Simulation summary

At the r2SCAN+rVV10 level, the band of the skeletal bend at N bonded to two C and Hf (mixed with the rock of CH3 bonded to C; the highest in wavenumber of 3 such; one mode per cell) at the reacting site after the step O-H* + Hf(NEt2)4 → O-Hf(NEt2)3* + HNEt2 on alpha-cristobalite SiO2 (101) surface carrying 4.9 × 10¹⁴ single silanols/cm² (1.6 nm² supercell) (remark: not checked against measurements; the product may have lower forms) shows an infrared intensity per cell for polarization perpendicular to the surface of 3.1 km/mol.